First-principles data

DFT-r2SCAN gives Ge3N3P5Sn3 (P-6) (remark: doubtful: the cell and its end members may not have kept one structure) an energy of mixing from Sn3Ge3N8 and Sn3Ge3P8 in the P-6 structure of 299.3 meV/atom.